First-principles data

[PET-OMat-S (machine-learned potential)] VCo4Ge6 [I-42m]: formation energy = -0.1 eV/atom
[DFT-PBEsol] Li3UO4 [Pmmm]: density = 5.935 g/cm³, mean distance to the nearest neighbour = 2.071 Å
[rev-vdW-DF2] TaMo3Se8 [P-6m2], +1.6% (0001) biaxial strain: calculated band gap = 0.0 eV
[vdW-DF3-opt1] PbZn4Te5 [R-3m] (remark: doubtful): density of states within about 0.2 eV of the Fermi level = 0.342 states/eV per atom